Computed values

Calculations on the GeSiCSn (100) surface [Pmm2, orthorhombic] (9.0 Å film) with DFT (r2SCAN) yield a surface energy of 0.93 J m⁻².
Calculations on the TlCdSb (010) surface [Pnma, orthorhombic] (9.9 Å film) with vdW-DF-C09 (remark: doubtful: it includes the strain energy of another functional's geometry) yield a surface energy of 0.53 J m⁻².
With r2SCAN+SOC, we obtain for the La$_{4}$InGa$_{2}$ (10$\bar{1}$1) surface [R$\bar{3}$m, rhombohedral] (4.5 Å film) a surface energy of 0.83 J m⁻².
Calculations on the Sc$_{3}$RhCo$_{2}$ (101) surface [P4/mmm, tetragonal] (8.9 Å film) with DFT (r2SCAN) (remark: doubtful) yield a surface energy of 2.06 J m⁻².
Calculations on the MgHfPtZn (110) surface [F$\bar{4}$3m, cubic] (4.5 Å film) with PET-OMAD-S (machine-learned potential) yield a surface energy of 1.41 J m⁻².
Calculations on the KTlO$_{2}$ (11$\bar{2}$0) surface [R$\bar{3}$m, rhombohedral] (3.4 Å film) with SevenNet-0 (machine-learned potential) yield a surface energy of 0.41 J m⁻².
Calculations on the ScNiP (100) surface [Pnma, orthorhombic] (12.5 Å film) with PET-OMat-S (machine-learned potential) yield a surface energy of 1.90 J m⁻².
Calculations on the TiNiCu$_{2}$ (001) surface [P4/nmm, tetragonal] (10.4 Å film) with DFT (LDA) (remark: doubtful: it includes the strain energy of another functional's geometry) yield a surface energy of 2.49 J m⁻².
Calculations on the CuAl2-type Ta$_{2}$Ni (100) surface (9.2 Å film) with mBEEF (remark: doubtful: it includes the strain energy of another functional's geometry) yield a surface energy of 2.80 J m⁻².
With DFT (r2SCAN), we obtain for the (100) surface of CuCd2InS4 [I-42m] (5.6 Å film) a surface energy of 0.92 J m⁻².
Calculations on the Zr$_{2}$TiNi (110) surface [P4mm, tetragonal] (6.5 Å film) with DFT-PBEsol yield a surface energy of 1.83 J m⁻².
Calculations on the BaMnFeAs$_{2}$ (100) surface [I$\bar{4}$m2, tetragonal] (3.9 Å film) with DFT-PBEsol yield a surface energy of 1.09 J m⁻².
Calculations on the TlAsTe$_{2}$ (11$\bar{2}$0) surface [R3m, rhombohedral] (10.4 Å film) with PET-OMat-S (machine-learned potential) yield a surface energy of 0.17 J m⁻².
Calculations on the (110) surface of YHf2Rh3 [P4/mmm] (9.1 Å film) with hybrid DFT (HSE06) (remark: doubtful: it includes the strain energy of another functional's geometry) yield a surface energy of 1.50 J m⁻².
With PET-OMAD-S (machine-learned potential), we obtain for the BeCd$_{3}$S$_{4}$ (100) surface [I$\bar{4}$2m, tetragonal] (8.4 Å film) a surface energy of 1.11 J m⁻².
With r2SCAN+SOC, we obtain for the La$_{2}$Rh$_{2}$Pd (100) surface [P4/mbm, tetragonal] (7.4 Å film) (remark: doubtful: it includes the strain energy of another functional's geometry) a surface energy of 1.18 J m⁻².
With PET-OMat-S (machine-learned potential), we obtain for the HfPdSi (10$\bar{1}$0) surface [P$\bar{6}$2m, hexagonal] (18.9 Å film) a surface energy of 1.77 J m⁻².
With MS1, we obtain for the La$_{2}$NiCuGe$_{2}$ (11$\bar{2}$0) surface [P$\bar{6}$m2, hexagonal] (8.3 Å film) (remark: doubtful: it includes the strain energy of another functional's geometry) a surface energy of 1.29 J m⁻².
Calculations on the Zr$_{2}$TaFe (110) surface [P4mm, tetragonal] (6.6 Å film) with hybrid DFT (HSE06) (remark: doubtful: it includes the strain energy of another functional's geometry) yield a surface energy of 1.81 J m⁻².
Calculations on the FeZn$_{2}$ (110) surface [I4/mmm, tetragonal] (7.3 Å film) with DFT (r2SCAN) yield a surface energy of 1.54 J m⁻².
Calculations on the (110) surface of V3Fe2 [P4/mmm] (4.1 Å film) with DFT (r2SCAN) (remark: doubtful: it includes the strain energy of another functional's geometry) yield a surface energy of 2.61 J m⁻².
With hybrid DFT (HSE06), we obtain for the (001) surface of Pt7Ag5 [C2/m] (13.7 Å film) (remark: doubtful: it includes the strain energy of another functional's geometry) a surface energy of 1.27 J m⁻².
With DFT (LDA), we obtain for the Cs$_{2}$IrClBr$_{5}$ (100) surface [I4mm, tetragonal] (3.7 Å film) (remark: doubtful: it includes the strain energy of another functional's geometry) a surface energy of 0.21 J m⁻².
Calculations on the FeCo$_{5}$ (110) surface [P4/mmm, tetragonal] (6.9 Å film) with TM (remark: doubtful: it includes the strain energy of another functional's geometry) yield a surface energy of 3.02 J m⁻².
With hybrid DFT (HSE06), we obtain for the Li$_{2}$SrSe$_{2}$ (11$\bar{2}$0) surface [P$\bar{3}$m1, trigonal] (12.9 Å film) a surface energy of 0.55 J m⁻².
Calculations on the TiNiGe$_{2}$ (100) surface [P4/nmm, tetragonal] (3.7 Å film) with MACE-MPA-0 (machine-learned potential) yield a surface energy of 1.07 J m⁻².
With PET-MAD-S 1.6 (machine-learned potential), we obtain for the Ta$_{2}$NbRu$_{3}$ (110) surface [P4/mmm, tetragonal] (8.6 Å film) a surface energy of 2.52 J m⁻².
With DFT-PBEsol, we obtain for the ordered PbS$_{0.25}$Se$_{0.75}$ (100) surface [P2$_{1}$/m, monoclinic] (8.6 Å film) a surface energy of 0.35 J m⁻².
With hybrid DFT (HSE06), we obtain for the Sc$_{3}$CP (110) surface [Cmcm, orthorhombic] (6.6 Å film) (remark: doubtful: it includes the strain energy of another functional's geometry) a surface energy of 1.68 J m⁻².
Calculations on the Ca$_{2}$Ag (110) surface [Pnma, orthorhombic] (3.5 Å film) with hybrid DFT (HSE06) (remark: doubtful: it includes the strain energy of another functional's geometry) yield a surface energy of 0.54 J m⁻².
Calculations on the NaNiO$_{2}$ (100) surface [Pmmn, orthorhombic] (7.0 Å film) with DFT-PBEsol (remark: doubtful) yield a surface energy of 2.15 J m⁻².
With HISS+SOC, we obtain for the (001) surface of Cs2PbCl2Br2 [I4/mmm] (8.9 Å film) (remark: doubtful: it includes the strain energy of another functional's geometry) a surface energy of 0.08 J m⁻².